Simulation summary

At the RPBE level, thorium diffusing through bulk iridium (remark: the same calculation in r2SCAN missed its lab check) shows a migration barrier of the Th_Ir–V_Ir complex of 2.36 eV.